Computed values

formula, case, functional, remark, ground-state intrinsic atomic orbital (IAO) charge on the silicon atom [e]
SiO2/Si(001), Si atom (bonded to 4 O at 1.61 to 1.63 Å; 5.3 Å into the amorphous SiO2 from the interface) in a stack, HSE06, one small model of the interface, 1.84